DFT results

* β-Ga2O3, substitutional Mn on the Ga site, uncharged, at the octahedral gallium position, 4 unpaired e⁻, 1×10²⁰ defects per cm³: r²SCAN + T-matrix and Boltzmann transport (remark: this method missed its lab check; leaves out scattering by the defect's spin or reorientation) average inverse relaxation time for phonon-defect scattering at 1.5 THz (mass term only) 0.019 ns⁻¹, average inverse relaxation time for phonon-defect scattering at 2 THz (mass term only) 0.069 ns⁻¹, average inverse relaxation time for phonon-defect scattering at 3 THz (mass term only) 0.34 ns⁻¹, average inverse relaxation time for phonon-defect scattering at 4 THz (mass term only) 2.7 ns⁻¹, average inverse relaxation time for phonon-defect scattering at 6 THz (mass term only) 5.3 ns⁻¹
* GaAs, substitutional C on the As site next to Ga on the As site, lowest-energy structure taken separately for each charge: r2SCAN (remark: the spin is unsure) trace of the relaxation volume tensor for q = +1, E_F at the VBM -19.9 Å^3, defect relaxation volume in charge state +1 at E_F = E_CBM -2.2 Å^3, (dE_f/dε_∥)_min over orientations, (001) biaxial strain, tension positive, q = +1, E_F = E_VBM 67 meV/%, maximum dE_f/dε over defect orientations for biaxial tensile strain in the (001) plane, q = +1, E_F at the VBM 122 meV/%, strain sensitivity of the defect formation energy under [110] uniaxial tensile stress, signed minimum over orientations (q = +1, Fermi level at VBM) -19 meV/%, maximum strain derivative of the defect formation energy over orientations, uniaxial tension along [110], charge state +1, Fermi level at the VBM 84 meV/%
* a single Ag adatom on Al(111) under 3% of biaxial tension: r²SCAN+rVV10 ΔE_ex (exchange with a surface atom) 0.176 eV
* polar orthorhombic (Pca21) ZrO2 with Sr on 6.25% of the cation sites and Ta on 12.5% of the cation sites, stress-free, one quasi-random Zr26Ta4Sr2O64 cell: r²SCAN+rVV10 ECN(Ta) 6.4, d_mean(Ta), bond length 2.038 Å, ECN(Zr) 6.6, d_mean(Zr), bond length 2.142 Å, ECN(Sr) 6.9, d_mean(Sr), bond length 2.398 Å